* RuO<sub>3</sub>(OH)/Ru(0001) adsorption system: rev-vdW-DF2 (remark: some starts fell apart, so it may be short-lived) minimum Ru(ads)-Ru(surf) bond distance 2.48 Å, minimum bond length from adsorbed-species oxygen to surface ruthenium 2.00 Å, d<sub>max</sub>(Ru-O) within the adsorbate 2.08 Å, d_O–H of the adsorbed species 0.98 Å